With r2SCAN+D3(BJ), we obtain for Al2NbSbO8 in Cm, #8 an orientationally averaged electronic relative permittivity εr,∞ of 3.663 and a n∞ (orientational average) of 1.914.

Calculations on TaIrSi in Pnma with DFT-LDA yield a DOS near EF (about ±0.4 eV) of 0.322 states/eV per atom.

With PET-OMAD-S (machine-learned potential), we obtain for HfZr2N3 in P-3m1, #164 a G_Hill of 141.3 GPa, an isotropic Young's modulus in the Voigt–Reuss–Hill (VRH) scheme of 356.9 GPa, an elastic stiffness constant C11 of 426.8 GPa, an elastic stiffness constant C12 of 139.1 GPa, an elastic stiffness constant C13 of 185.3 GPa and an elastic stiffness constant C33 of 380.5 GPa.

Calculations on a 2D form of GaTe with GGA-PBEsol (remark: without LO-TO splitting) yield a highest-frequency Γ mode without LO–TO splitting of 285 1/cm.

With GFN1-xTB (tight binding), we obtain for Al3Ga4As7 in R3m, #160 a wavenumber of the lowest-lying optical phonon at the Brillouin zone centre (negative if imaginary) of 28.49 1/cm.

With MACE-MPA-0 (machine-learned potential), we obtain for cubic antiperovskite Ca3NAs a vL (polycrystal) of 6.271 km s⁻¹, a polycrystalline transverse sound velocity of 3.798 km s⁻¹ and a θD from elastic constants of 448.4 K.

With PET-MAD-S 1.6 (machine-learned potential), we obtain for Li6SiWTe8 in P-42m, #111 (-0.8% biaxial strain parallel to (001)) a mean atomic volume of 35.4 Å^3/atom.

With MACE-MPA-0 (machine-learned potential), we obtain for WCr3O8 in Cmmm, #65 ((001) biaxial strain, ε∥ = +1.6%, ε⊥ = 0) an E_strain of 6.385 meV atom⁻¹ and a mean biaxial stress (tension positive) of 5.739 GPa.

With GGA-PBE, we obtain for TlNbSn2 in P63mc, #186 a heat of formation of 0.26 eV per atom.

With r²SCAN, we obtain for Y4As2Se3 in P-6m2, #187 a G_Hill of 24.95 GPa, an isotropic Young's modulus in the Voigt–Reuss–Hill (VRH) scheme of 65.78 GPa, an elastic stiffness constant C11 of 106.2 GPa, an elastic stiffness constant C12 of 55.79 GPa, an elastic stiffness constant C13 of 26.96 GPa and an elastic stiffness constant C33 of 112.4 GPa.

With MACE-MPA-0 (machine-learned potential), we obtain for In3GaS6 in R3 a K0 of 77 GPa.

Calculations on Mg2GeO4 in P-3m1, #164 (-1% biaxial strain parallel to (0001)) with GGA-PBE yield an E_strain of 1.785 meV atom⁻¹ and a mean biaxial stress (tension positive) of -2.222 GPa.

With GGA-PBEsol, we obtain for zinc-blende FeN in F-43m (-0.8% uniaxial strain along [110]) a theoretical density of 6.389 g/cc, an avg. NN distance rNN of 1.805 angstrom, a smallest first-neighbour distance of iron of 1.805 angstrom, a d_max from Fe to its first coordination shell of 1.808 angstrom and a mean transverse strain ε_trans of 0.298 %.

With GGA-PBE, we obtain for L10 MnPd in P4/mmm, #123 ([100], [001] shear strain component = +4.5%) a net spin moment of 0.00 Bohr magnetons per atom.

With GGA-PBE, we obtain for Ca2NH in P-3m1, #164 a heat of formation of -0.73 eV per atom.

With HSE06@PBE, we obtain for SnSi5Ge6 in P-4m2, #115 ([110], [001] shear strain component = +2.25%) a calculated energy band gap of 0.79 eV.

With GGA-PBE, we obtain for Pb2HfZrO6 in P4/mmm (at 5 GPa) a mean atomic volume of 14.1 Å^3/atom.

Calculations on C15 ZrV2 (+2.4% biaxial strain parallel to (001)) with GGA-PBEsol yield a DOS near EF (about ±0.2 eV) of 1.938 states/eV per atom, an E_strain of 6.065 meV atom⁻¹ and a mean biaxial stress (tension positive) of 2.272 GPa.

With GGA-PBE, we obtain for ScGa3N4 in Pm-3m (+0.5% biaxial strain in the (110) plane) a calculated energy band gap of 0.00 eV.

With HSE06@PBE, we obtain for InGaO3 in R3c, #161 (+4.5% strain along the [0001] axis, no transverse cell relaxation) a calculated energy band gap of 2.97 eV. Experimentally, unstrained InGaO3 (β-Ga2O3 type, C2/m) has a band gap of 3.3 eV (approximate).

Calculations on CsLiPb2Cl6 in P4/mmm (at 6 GPa) with GGA-PBE yield a calculated energy band gap of 1.84 eV.

With DFT-LDA, we obtain for PbTiO3 in Pm-3m, #221 (at the lattice parameters of PbHfO3) a calculated energy band gap of 1.53 eV.

Calculations on SnSiGe2 in Cm (-2% biaxial strain in the (100) plane) with GGA-PBEsol yield an E_strain of 9.048 meV atom⁻¹ and a mean biaxial stress (tension positive) of -2.655 GPa.

Calculations on Hf2TiS6 in C2/m (+1% biaxial strain in the (001) plane) with LAK yield a calculated energy band gap of 0.88 eV.